First-principles data

formula  space group  theory  remark  result
K2CdSb(SH)S3  P-1  r2SCAN+rVV10  -  max. phonon frequency 2617 1/cm; phonon band center 264 1/cm; T_D derived from the average phonon frequency 507 K; largest gap in the phonon spectrum 2048 1/cm; phonon zero-point energy E_ZP 49.1 meV atom⁻¹; constant-volume specific heat capacity at 298 K 0.452 J g⁻¹ K⁻¹
CaSn2O5  P-1  r2SCAN meta-GGA  -  max. phonon frequency 743 1/cm; zone-center wavenumber ν_LO of the highest longitudinal mode 743 1/cm; phonon band center 353 1/cm; T_D derived from the average phonon frequency 677 K; largest gap in the phonon spectrum 0 1/cm; phonon zero-point energy E_ZP 65.6 meV atom⁻¹
CrB-type ZrSi  -  r2SCAN meta-GGA  -  max. phonon frequency 420 1/cm; phonon band center 253 1/cm; T_D derived from the average phonon frequency 486 K; largest gap in the phonon spectrum 65 1/cm; phonon zero-point energy E_ZP 47.1 meV atom⁻¹; constant-volume specific heat capacity at 298 K 0.365 J g⁻¹ K⁻¹
Cs2SnI4Br2  C2/m  r2SCAN+rVV10  has imaginary modes  max. phonon frequency 213 1/cm; zone-center wavenumber ν_LO of the highest longitudinal mode 213 1/cm
LaCu3S3  P-31m  r2SCAN meta-GGA  -  max. phonon frequency 328 1/cm; phonon band center 167 1/cm; T_D derived from the average phonon frequency 321 K; largest gap in the phonon spectrum 49 1/cm; phonon zero-point energy E_ZP 31.1 meV atom⁻¹; constant-volume specific heat capacity at 298 K 0.384 J g⁻¹ K⁻¹
LaCuMgS3  P21/m  r2SCAN meta-GGA  -  max. phonon frequency 341 1/cm; zone-center wavenumber ν_LO of the highest longitudinal mode 341 1/cm; phonon band center 187 1/cm; T_D derived from the average phonon frequency 359 K; largest gap in the phonon spectrum 0 1/cm; phonon zero-point energy E_ZP 34.8 meV atom⁻¹
Ag3Hg2In3Te8  P-4  r2SCAN+rVV10  may be too low, without LO-TO splitting  max. phonon frequency 176 1/cm
ZrRh3B  Pm-3m  r2SCAN meta-GGA  -  max. phonon frequency 689 1/cm; phonon band center 235 1/cm; T_D derived from the average phonon frequency 450 K; largest gap in the phonon spectrum 246 1/cm; phonon zero-point energy E_ZP 43.6 meV atom⁻¹; constant-volume specific heat capacity at 298 K 0.264 J g⁻¹ K⁻¹
KNaTeO3·3H2O  P31c  r2SCAN meta-GGA  -  max. phonon frequency 3429 1/cm; zone-center wavenumber ν_LO of the highest longitudinal mode 3428 1/cm; phonon band center 857 1/cm; T_D derived from the average phonon frequency 1644 K; largest gap in the phonon spectrum 1512 1/cm; phonon zero-point energy E_ZP 159.4 meV atom⁻¹
DyNiB4  I4/mmm  r2SCAN meta-GGA  -  max. phonon frequency 1142 1/cm; phonon band center 481 1/cm; T_D derived from the average phonon frequency 922 K; largest gap in the phonon spectrum 28 1/cm; phonon zero-point energy E_ZP 89.4 meV atom⁻¹; constant-volume specific heat capacity at 298 K 0.367 J g⁻¹ K⁻¹
Li6O(PO4)Br  F-43m  r2SCAN meta-GGA  -  max. phonon frequency 1087 1/cm; zone-center wavenumber ν_LO of the highest longitudinal mode 1084 1/cm; phonon band center 420 1/cm; T_D derived from the average phonon frequency 806 K; largest gap in the phonon spectrum 276 1/cm; phonon zero-point energy E_ZP 78.1 meV atom⁻¹
La3SbO3  C2/m  r2SCAN meta-GGA  -  max. phonon frequency 522 1/cm; zone-center wavenumber ν_LO of the highest longitudinal mode 520 1/cm; phonon band center 204 1/cm; T_D derived from the average phonon frequency 391 K; largest gap in the phonon spectrum 0 1/cm; phonon zero-point energy E_ZP 37.9 meV atom⁻¹
TiS2  P63mc  r2SCAN+rVV10  has imaginary modes; may be too low, without LO-TO splitting  max. phonon frequency 400 1/cm
SrCa2F6  I4/mmm  r2SCAN meta-GGA  -  max. phonon frequency 449 1/cm; zone-center wavenumber ν_LO of the highest longitudinal mode 449 1/cm; phonon band center 242 1/cm; T_D derived from the average phonon frequency 465 K; largest gap in the phonon spectrum 0 1/cm; phonon zero-point energy E_ZP 45.1 meV atom⁻¹
LaZnAsO  R-3m  r2SCAN meta-GGA  -  max. phonon frequency 525 1/cm; zone-center wavenumber ν_LO of the highest longitudinal mode 525 1/cm; phonon band center 190 1/cm; T_D derived from the average phonon frequency 365 K; largest gap in the phonon spectrum 0 1/cm; phonon zero-point energy E_ZP 35.4 meV atom⁻¹
Th6Mg23  Fm-3m  r2SCAN meta-GGA  -  max. phonon frequency 322 1/cm; phonon band center 169 1/cm; T_D derived from the average phonon frequency 324 K; largest gap in the phonon spectrum 19 1/cm; phonon zero-point energy E_ZP 31.4 meV atom⁻¹; constant-volume specific heat capacity at 298 K 0.348 J g⁻¹ K⁻¹
Rb2MnH5  P4/mmm  r2SCAN meta-GGA  -  max. phonon frequency 1539 1/cm; phonon band center 573 1/cm; T_D derived from the average phonon frequency 1100 K; largest gap in the phonon spectrum 404 1/cm; phonon zero-point energy E_ZP 106.7 meV atom⁻¹; constant-volume specific heat capacity at 298 K 0.510 J g⁻¹ K⁻¹
Ag2Ga2TeSe3  C2  r2SCAN+rVV10  -  max. phonon frequency 261 1/cm; zone-center wavenumber ν_LO of the highest longitudinal mode 261 1/cm; phonon band center 133 1/cm; T_D derived from the average phonon frequency 256 K; largest gap in the phonon spectrum 29 1/cm; phonon zero-point energy E_ZP 24.8 meV atom⁻¹
Cu2CdSiSe2S2  C2  r2SCAN meta-GGA  -  max. phonon frequency 506 1/cm; zone-center wavenumber ν_LO of the highest longitudinal mode 506 1/cm; phonon band center 194 1/cm; T_D derived from the average phonon frequency 373 K; largest gap in the phonon spectrum 93 1/cm; phonon zero-point energy E_ZP 36.1 meV atom⁻¹
Bi2Cu2O2SeS  P4mm  r2SCAN meta-GGA  -  max. phonon frequency 505 1/cm; zone-center wavenumber ν_LO of the highest longitudinal mode 504 1/cm; phonon band center 177 1/cm; T_D derived from the average phonon frequency 341 K; largest gap in the phonon spectrum 33 1/cm; phonon zero-point energy E_ZP 33.0 meV atom⁻¹
SrCa4(PO4)3F  P63  r2SCAN meta-GGA  -  max. phonon frequency 1123 1/cm; phonon band center 434 1/cm; T_D derived from the average phonon frequency 832 K; largest gap in the phonon spectrum 341 1/cm; phonon zero-point energy E_ZP 80.7 meV atom⁻¹; constant-volume specific heat capacity at 298 K 0.667 J g⁻¹ K⁻¹
CsRbWS4  P21/m  r2SCAN+rVV10  -  max. phonon frequency 494 1/cm; zone-center wavenumber ν_LO of the highest longitudinal mode 494 1/cm; phonon band center 173 1/cm; T_D derived from the average phonon frequency 332 K; largest gap in the phonon spectrum 249 1/cm; phonon zero-point energy E_ZP 32.2 meV atom⁻¹
RbBaPS4  Pnma  r2SCAN+rVV10  -  max. phonon frequency 589 1/cm; zone-center wavenumber ν_LO of the highest longitudinal mode 589 1/cm; phonon band center 209 1/cm; T_D derived from the average phonon frequency 402 K; largest gap in the phonon spectrum 127 1/cm; phonon zero-point energy E_ZP 38.9 meV atom⁻¹
KNb(PO4)2  C2/c  r2SCAN meta-GGA  -  max. phonon frequency 1293 1/cm; zone-center wavenumber ν_LO of the highest longitudinal mode 1293 1/cm; phonon band center 472 1/cm; T_D derived from the average phonon frequency 905 K; largest gap in the phonon spectrum 202 1/cm; phonon zero-point energy E_ZP 87.7 meV atom⁻¹